r2SCAN meta-GGA predicts that a neutral vacant Se site (VSe) in Pb2Sn2SeTe3 (R-3m) (32-atom supercell) has a theoretical energy gap between occupied and unoccupied states of 0.000 eV.
DFT (PBEsol) predicts that a Sr-on-Ca substitution (SrCa) in Ca3Ag8 (Im-3m) (with 8.33% strontium) has a theoretical energy gap between occupied and unoccupied states of 0.000 eV.
HSE06 hybrid DFT predicts that a N-on-P substitution (NP) (site 2 of 4) in In7P4AsSb2 (Cm) (1 out of 12) has a theoretical energy gap between occupied and unoccupied states of 0.180 eV.
RS-DDH gives N substituting for O in Cs2MoOCl5 (I4mm) (1 in 4) a theoretical energy gap between occupied and unoccupied states of 3.221 eV, a net μ_spin per cell of 3 μB and a maximum local spin moment of 0.509 μB.
HSE06 hybrid DFT gives a neutral vacant La site (VLa) in LaPd6In (P4/mmm) (32-atom supercell) a theoretical energy gap between occupied and unoccupied states of 0.000 eV.
HSE06 hybrid DFT gives a neutral vacant In site (VIn) (site 2 of 4) in In8P5As2Sb (Amm2) (32-atom supercell) a theoretical energy gap between occupied and unoccupied states of 0.000 eV.
LDA+U gives a Pt-on-Ni substitution (PtNi) in a sheet of Sn2NiF6 (1 out of 4) a theoretical energy gap between occupied and unoccupied states of 1.014 eV.
RS-DDH gives W substituting for Te in α-TeO2 (P41212) (1 in 8) a theoretical energy gap between occupied and unoccupied states of 1.683 eV, a net μ_spin per cell of 2 μB and a maximum local spin moment of 1.511 μB.